Simulation summary

formula, case, method, remark, result
Si2N2O glass, "reaction Si-O + H2S → Si-SH + H-O of one molecule with one Si-O bond, scission of a representative 1.61 Å bond, with 1 O and 3 N around the attacked silicon and 2 Si subtending 163° at the leaving oxygen", transition-state theory on r2SCAN+rVV10, "not checked against measurements; a learned potential made the glass; other bonds change too; the highest of 2 saddles; includes the molecule's move from another atom, where it may react more easily; a higher saddle may lie on the way; no tunnelling or back reaction", "log10 prefactor (s⁻¹, incl. ZPE term, 25 °C) 12.2; log₁₀ k (k in s⁻¹, from the reactant complex, 400 °C) -7.1; log10 prefactor (s⁻¹, incl. ZPE term, 400 °C) 12.6; log₁₀ k (k in s⁻¹, from the reactant complex, 900 °C) 1.4; log10 prefactor (s⁻¹, incl. ZPE term, 900 °C) 12.7"
"a-SiOCN (11 at.% H, Si40O40N18C10H14 supercell)", "reaction Si-C + CH3OH → Si-OCH3 + H-C of one molecule with one Si-C bond, one representative site, d(Si–C) = 1.84 Å, attacked Si bound to 1 O + 3 C, leaving C to 2 H + 2 Si, ∠Si–C–X = 105°, 109°, 114°", transition-state theory on r2SCAN+rVV10, not checked against measurements; the glass is a bond-switching model; no tunnelling or back reaction, "log10 prefactor (s⁻¹, incl. ZPE term, 900 °C) 11.1"
amorphous HfSiO4, "reaction Si-O + HCl → Si-Cl + H-O of one molecule with one Si-O bond, at one 1.62 Å bond picked as typical, with the attacked Si bonded to 4 O, and the leaving O to 2 Si at an angle of 138° to the bond", transition-state theory on r2SCAN+rVV10, "not checked against measurements; a learned potential made the glass; other bonds change too; includes the molecule's move from another atom, where it may react more easily; rough, as the saddle's unstable mode wasn't resolved; the attacked bond doesn't fully break; no tunnelling or back reaction", "log10 prefactor (s⁻¹, incl. ZPE term, 25 °C) 12.2; log10 prefactor (s⁻¹, incl. ZPE term, 400 °C) 12.6; log10 prefactor (s⁻¹, incl. ZPE term, 900 °C) 12.8"
GeSe2 glass, "reaction Ge-Se + NH3 → Ge-NH2 + H-Se of one molecule with one Ge-Se bond, one typical bond, r = 2.4 Å, θ(Ge–Se–Ge) = 101°, nearest neighbors of attacked Ge: 4 Se, of leaving Se: 2 Ge", transition-state theory on r2SCAN+rVV10, not checked against measurements; a learned potential made the glass; the highest of 2 saddles; a higher saddle may lie on the way; no tunnelling or back reaction, "log10 prefactor (s⁻¹, incl. ZPE term, 900 °C) 13.4"
Y2Si2O7 glass, "reaction Si-O + HF → Si-F + H-O of one molecule with one Si-O bond, one typical bond, r = 1.67 Å, θ(Si–O–Si) = 123°, nearest neighbors of attacked Si: 4 O, of leaving O: 2 Si", transition-state theory on r2SCAN+rVV10, "not checked against measurements; a learned potential made the glass; other bonds change too; the highest of 2 saddles; the H passes by way of another atom; rough, as the saddle's unstable mode wasn't resolved; a higher saddle may lie on the way; no tunnelling or back reaction", "log10 prefactor (s⁻¹, incl. ZPE term, 25 °C) 11.5; log10 prefactor (s⁻¹, incl. ZPE term, 400 °C) 12.0; log10 prefactor (s⁻¹, incl. ZPE term, 900 °C) 12.2"
densified glassy SiO2, "reaction Si-O + H2 → Si-H + H-O of one molecule with one Si-O bond, one typical bond, r = 1.62 Å, θ(Si–O–Si) = 137°, nearest neighbors of attacked Si: 4 O, of leaving O: 2 Si", transition-state theory on r2SCAN+rVV10, not checked against measurements; the glass is a bond-switching model; no tunnelling or back reaction, "log10 prefactor (s⁻¹, incl. ZPE term, 900 °C) 11.8"
amorphous In2O3, "reaction In-O + H2S → In-SH + H-O of one molecule with one In-O bond, at one 2.1 Å bond picked as typical, with the attacked In bonded to 5 O, and the leaving O to 4 In at angles of 99°, 106° and 126° to the bond", transition-state theory on r2SCAN+rVV10, not checked against measurements; a learned potential made the glass; other bonds change too; no tunnelling or back reaction, "log10 prefactor (s⁻¹, incl. ZPE term, 25 °C) 13.7; log10 prefactor (s⁻¹, incl. ZPE term, 400 °C) 13.4; log10 prefactor (s⁻¹, incl. ZPE term, 900 °C) 13.3"
ZrSiO4 glass, "reaction Si-O + NH3 → Si-NH2 + H-O of one molecule with one Si-O bond, breaking one 1.68 Å bond picked to give a low-energy product, where the target Si has 4 bonds to O and the outgoing O has 1 to Si and 2 to Zr, the breaking one meeting the others at 101° and 129°", transition-state theory on r2SCAN+rVV10, "not checked against measurements; a learned potential made the glass; other bonds change too; includes the molecule's move from another atom, where it may react more easily; no tunnelling or back reaction", "log10 prefactor (s⁻¹, incl. ZPE term, 25 °C) 14.4; log10 prefactor (s⁻¹, incl. ZPE term, 400 °C) 13.3; log10 prefactor (s⁻¹, incl. ZPE term, 900 °C) 12.9"
GeO2 glass, "reaction Ge-O + CH3OH → Ge-OCH3 + H-O of one molecule with one Ge-O bond, one typical bond, r = 1.74 Å, θ(Ge–O–Ge) = 126°, nearest neighbors of attacked Ge: 4 O, of leaving O: 2 Ge", transition-state theory on r2SCAN+rVV10, "not checked against measurements; a learned potential made the glass; other bonds change too; the highest of 2 saddles; includes the molecule's move from another atom, where it may react more easily; no tunnelling or back reaction", "log10 prefactor (s⁻¹, incl. ZPE term, 25 °C) 14.7; log₁₀ k (k in s⁻¹, from the reactant complex, 400 °C) 3.1; log10 prefactor (s⁻¹, incl. ZPE term, 400 °C) 13.6; log₁₀ k (k in s⁻¹, from the reactant complex, 900 °C) 7.2; log10 prefactor (s⁻¹, incl. ZPE term, 900 °C) 13.3"
organosilicate glass (SiCOH) with CH3/Si = 1/3 (Si30C10O55H30 model), "reaction Si-O + H2S → Si-SH + H-O of one molecule with one Si-O bond, one typical bond, r = 1.62 Å, θ(Si–O–Si) = 137°, nearest neighbors of attacked Si: 4 O, of leaving O: 2 Si", transition-state theory on r2SCAN+rVV10, "not checked against measurements; the glass is a bond-switching model; rough, as the saddle's unstable mode wasn't resolved; the attacked bond doesn't fully break; no tunnelling or back reaction", "log10 prefactor (s⁻¹, incl. ZPE term, 900 °C) 11.9"
Hf2Si2O5N2 glass, "reaction Hf-N + H2 → Hf-H + H-N of one molecule with one Hf-N bond, one representative site, d(Hf–N) = 2.46 Å, attacked Hf bound to 5 O + 3 N, leaving N to 1 Si + 3 Hf, ∠Hf–N–X = 94°, 94°, 127°", transition-state theory on r2SCAN+rVV10, "not checked against measurements; a learned potential made the glass; rough, as the saddle's unstable mode wasn't resolved; a higher saddle may lie on the way; no tunnelling or back reaction", "log10 prefactor (s⁻¹, incl. ZPE term, 25 °C) 12.0; log10 prefactor (s⁻¹, incl. ZPE term, 400 °C) 11.9; log10 prefactor (s⁻¹, incl. ZPE term, 900 °C) 11.8"
TiO2 glass, "reaction Ti-O + CH3OH → Ti-OCH3 + H-O of one molecule with one Ti-O bond, at a typical 1.96 Å bond making Ti–O–Ti angles of 99° and 102°, target Ti bonded to 6 O, leaving O to 3 Ti", transition-state theory on r2SCAN+rVV10, "not checked against measurements; a learned potential made the glass; other bonds change too; includes the molecule's move from another atom, where it may react more easily; rough, as the saddle's unstable mode wasn't resolved; the attacked bond doesn't fully break; no tunnelling or back reaction", "log10 prefactor (s⁻¹, incl. ZPE term, 25 °C) 12.8; log10 prefactor (s⁻¹, incl. ZPE term, 400 °C) 12.4; log10 prefactor (s⁻¹, incl. ZPE term, 900 °C) 12.3"
BSG dielectric containing four boron atoms per 15 silicon atoms (represented by Si30B8O72), "reaction Si-O + HCl → Si-Cl + H-O of one molecule with one Si-O bond, one typical bond, r = 1.62 Å, θ(Si–O–Si) = 151°, nearest neighbors of attacked Si: 4 O, of leaving O: 2 Si", transition-state theory on r2SCAN+rVV10, "not checked against measurements; the glass is a bond-switching model; rough, as the saddle's unstable mode wasn't resolved; no tunnelling or back reaction", "log10 prefactor (s⁻¹, incl. ZPE term, 900 °C) 10.9"
GeS2 glass, "reaction S-S + HCl → S-Cl + H-S of one molecule with one S-S bond, one selected 2.05 Å bond with a low TS, the attacked S bonded to 1 S and 1 Ge, the leaving S bonded to 1 S and 1 Ge at 100° to the bond", transition-state theory on r2SCAN+rVV10, "not checked against measurements; a learned potential made the glass; the highest of 2 saddles; rough, as the saddle's unstable mode wasn't resolved; the attacked bond doesn't fully break; no tunnelling or back reaction", "log10 prefactor (s⁻¹, incl. ZPE term, 900 °C) 11.6"
Si4O5N2 glass, "reaction Si-O + H2 → Si-H + H-O of one molecule with one Si-O bond, scission of a representative 1.62 Å bond, with 3 O and 1 N around the attacked silicon and 2 Si subtending 124° at the leaving oxygen", transition-state theory on r2SCAN+rVV10, not checked against measurements; a learned potential made the glass; the attacked bond doesn't fully break; no tunnelling or back reaction, "log10 prefactor (s⁻¹, incl. ZPE term, 900 °C) 10.0"
"Si-rich hydrogenated amorphous silicon nitride (a-SiN:H, 13 at.% H, Si52N56H16 supercell)", "reaction Si-N + HCl → Si-Cl + H-N of one molecule with one Si-N bond, single representative site, d(Si–N) = 1.75 Å, attacked Si coordination: 1 H + 3 N, leaving N coordination: 3 Si, ∠Si–N–Si = 108° and 133° to the breaking bond", transition-state theory on r2SCAN+rVV10, not checked against measurements; the glass is a bond-switching model; the highest of 2 saddles; no tunnelling or back reaction, "log10 prefactor (s⁻¹, incl. ZPE term, 25 °C) 14.0; log₁₀ k (k in s⁻¹, from the reactant complex, 400 °C) 8.3; log₁₀ k_eff (effective rate per bond in s⁻¹, equilibrium with 1 bar gas, 400 °C) -8.6; log10 prefactor (s⁻¹, incl. ZPE term, 400 °C) 13.3; log₁₀ k (k in s⁻¹, from the reactant complex, 900 °C) 10.2; log₁₀ k_eff (effective rate per bond in s⁻¹, equilibrium with 1 bar gas, 900 °C) -2.6"